First-principles data

compound & space group & system & theory & remark & result \\
\hline
omega-phase Zr & - & - & RPBE & −0.69 eV and −1.01 eV on other faces & adsorption energy of H by RPBE -1.023 eV \\
AlTaO4 & Pbcn & - & an optimally tuned hybrid with spin-orbit coupling & - & calculated band gap 5.7 eV \\
Zr2TiN & P63/mmc & (10-12) face & r2SCAN meta-GGA & - & surface energy 1.7 J/m² \\
FePd6 & C2/m & - & r2SCAN meta-GGA & - & formation energy -0.1 eV per atom \\
BaPtAl6 & Imm2 & - & r2SCAN meta-GGA & - & volume 20 Å³ per atom \\
Zr8Ga4CN3 & P-3m1 & (01-12) face & r2SCAN meta-GGA & - & work function 3.7 eV \\
AlGePo & R-3m & (0001) face & r²SCAN+D4 & - & surface energy 0.1 J/m² \\
Bi2Si3O9 & P63/m & - & HSE06 hybrid DFT & - & calculated band gap 5.1 eV \\
Sr3Cu2Fe2O5Se2 & I4/mmm & - & r2SCAN meta-GGA & - & formation energy -1.9 eV per atom \\
KAgSn & Pnma & - & r²SCAN+rVV10 & - & volume 27 Å³ per atom \\
ZnO2 & Pa-3 & - & derived from HSE06, and from the study of self-trapping (r²SCAN, with the carrier's self-interaction removed), with any spin-orbit correction & - & calculated band gap, with any spin-orbit shift, less the depth of the self-trapped hole's level 4.03 eV \\
MgRuSn2 & Cmcm & - & r2SCAN meta-GGA & the magnetic order is undecided & largest atomic moment 0.24 μB; magnetisation 0.03 T; size of the spin polarisation at Fermi level 11 %; lead of parallel spins over the best other order -1 meV per magnetic atom \\
ZrTaRu2 & P4/mmm & - & r2SCAN meta-GGA & - & volume 17 Å³ per atom \\
Cu6VWSe8 & F-43m & - & r²SCAN+rVV10 & - & magnetic moment 0.1 μB per atom \\
Er2O2Se & P-3m1 & - & the free ion's multiplets & - & free f ion's effective moment at 300 K 9.6 μB \\
scheelite-type ScVO4 & I41/a & (112) face & r2SCAN meta-GGA & - & surface energy 0.9 J/m² \\